Computed values

Q: What does r2SCAN+rVV10 give for LaRuF7 (P-1) (remark: the magnetic order is undecided)?
A: The largest atomic moment is 1.13 μB, the magnetisation is 0.00 T and the lead of parallel spins over the best other order is 0.0 meV per magnetic atom.

Task: estimate the DFT-r2SCAN result for BaBiCuF7 (P21/c) (remark: the magnetic order is undecided).
Answer: largest atomic moment 0.76 μB, magnetisation 0.00 T and lead of parallel spins over the best other order 0.0 meV per magnetic atom